{"compound": "AgAuCu2Co2Sn2", "space_group": "Pmmm", "system": "2 + 2 superlattice", "method": "vdW-DF-cx", "total magnetic moment per atom [μB/atom]": 0.1}
{"compound": "Ba2Mg4CoPt", "space_group": "No. 12", "system": "superlattice period 2 + 2", "method": "GGA-PBEsol", "volume per atom [Å3/atom]": 25}
{"compound": "D03 Fe3Ga", "space_group": "Fm-3m", "expt.": "ordered moment = 1.5 μB (for Fe, 298 K, site A)", "method": "AM05", "density of states N(E) averaged over approximately E_F ± 0.4 eV [states/eV per atom]": 0.978, "spin polarization near E_F [%]": -27.10, "largest on-site spin moment [μ_B]": 2.397}
{"compound": "Co2AsTe2", "system": "two-dimensional structure", "method": "rVV10", "ΔE_f [eV atom⁻¹]": -0.1}